V_In near the In₀.₅Ga₀.₅As/InP(001) interface, with the In₀.₅Ga₀.₅As pseudomorphic (interface 1, 5.1 Å into In₀.₅Ga₀.₅As, 4×As coordination) was studied in HSE06 hybrid DFT (remark: one site in one model; one charge is only metastable; the defect moves or rebonds away from this site; not converged with the cell's size; this method missed its lab check), where its transition level above valence band of InP (+1/0) equals 1.28 eV and its transition level below conduction band of InP (+1/0) equals 0.04 eV.
a phosphorus vacancy near the interface of HfO₂ with the In-terminated (001) surface of InP (2.0 Å into the InP from interface 2, the lower cation-terminated (001) face of InP against HfO2, at a site bonded to 4 In) was studied in HSE06 hybrid DFT (remark: one site in one model; one charge is only metastable; the defect moves or rebonds away from this site; not converged with the cell's size; this method missed its lab check), where its transition level above valence band of InP (-2/-3) equals 1.57 eV, its transition level below conduction band of InP (-2/-3) equals -0.25 eV, its transition level above valence band of amorphous HfO2 (-2/-3) equals 3.11 eV and its transition level below conduction band of amorphous HfO2 (-2/-3) equals 2.45 eV.
a near-interface In vacancy at Al₂O₃ on In-terminated InP(001) (site 1.2 Å inside InP from interface 1, where the upper (001) face of InP, terminated by cations, meets Al₂O₃, with 2 O and 2 P nearest neighbours) was studied in TASK (remark: one site in one model; includes a wider rearrangement of the stack; not converged with the cell's size; the same calculation in HSE06 missed its lab check), where its transition level above valence band of InP (+1/-1) equals 0.81 eV.